First-principles data

Compound & Symmetry & Case & Theory & Remark & Result & measured \\
\hline
AuGaSe$_{2}$O$_{8}$ & C2/m, No. 12 & - & MACE-MPA-0 (machine-learned potential) & doubtful: it relaxed to a cell whose proportions differ from the given one's by over 8%; without LO-TO splitting & top optical phonon 844 cm-1 & - \\
Ta$_{2}$Nb$_{3}$CN$_{4}$ & P3m1, No. 156 & - & PBEsol+DMFT & - & largest lasting moment of a d shell in the paramagnet 0.083 μB; largest instantaneous moment of a d shell 1.626 μB; mass enhancement of the quasiparticles 1.067 & - \\
MoSbAs & Cmc2$_{1}$, No. 36 & - & r2SCAN+rVV10 & - & volume 19.3 Å³/atom & - \\
MgCdSSe & Pmc2$_{1}$, No. 26 & - & DFT (PBEsol) & - & volume 25.3 Å³/atom & - \\
L10 MnPd & - & biaxial ε$_{∥}$ = +1%, (001) plane & LAK & - & density of states within about 0.4 eV of the Fermi level 0.302 states/eV per atom; largest spin moment on one atom 4.148 μB & unstrained MnPd (CuAuI type, P4/mmm): ordered moment 4.4 μB (for Mn, 298 K, neutron diffraction) \\
CrPd2Zn & Fmmm & - & DFT (PBEsol) & - & volume 13.9 Å³/atom & - \\
HgPbSe$_{2}$ & Pmc2$_{1}$, No. 26 & - & r2SCAN meta-GGA & - & density 7.015 g/cm³; mean distance to the nearest neighbour 2.720 Å; lattice constant a 4.334 Å; lattice constant b 9.253 Å; lattice constant c 6.679 Å; mean distance from the Pb site to its 4 nearest neighbours 3.004 Å & - \\
Sn5GeSi3C & Cm & at 1 GPa & r2SCAN meta-GGA & - & lattice constant a 21.38 Å; lattice constant b 4.102 Å; lattice constant c 5.813 Å; density 5.156 g/cm³; mean distance to the nearest neighbour 2.388 Å; shortest distance from C to its first shell of neighbours 2.211 Å & - \\
MgTiCu$_{2}$ & Fm$\bar{3}$m, No. 225 & - & DFT (PBEsol) & - & density of states within about 0.2 eV of the Fermi level 0.573 states/eV per atom; mean Fermi velocity 3.845 10⁵ m/s; shear modulus (Hill average) 57.57 GPa; Young's modulus (Hill average) 147.7 GPa; elastic constant C11 155.4 GPa; elastic constant C12 92.44 GPa & - \\
Ag5Cu3 & P4/mmm & -1.5% uniaxial strain along [110] & PET-OMat-S (machine-learned potential) & - & lowest optical phonon at the zone centre (negative if imaginary) 43.73 cm⁻¹ & - \\
perovskite Ti$_{3}$AlC & - & biaxially strained by +2.4% in the (001) plane, cell otherwise fixed & TPSS & - & density of states within about 0.2 eV of the Fermi level 0.655 states/eV per atom; energy relative to the unstrained cell 17.66 meV/atom; mean in-plane stress, positive in tension 8.583 GPa & - \\
Ti$_{5}$Te & Cmmm, No. 65 & 16 GPa & DFT (PBEsol) & - & density of states within about 0.2 eV of the Fermi level 1.290 states/eV per atom & - \\
TiNb$_{5}$C$_{3}$ & R3, No. 146 & - & HSE06 hybrid DFT & - & density of states within about 0.2 eV of the Fermi level 0.428 states/eV per atom & - \\
InAl$_{4}$P$_{3}$As$_{2}$ & I$\bar{4}$m2, No. 119 & - & DD-RSH-CAM & - & theoretical smallest direct gap 2.014 eV & - \\
ScBiAs$_{2}$O$_{8}$ & Pnc2, No. 30 & - & r2SCAN meta-GGA & - & mean distance from Sc to its 8 nearest neighbours 2.304 Å & - \\
HfV5 & P-3m1 & - & r2SCAN+SOC & - & volume 14.7 Å³/atom & - \\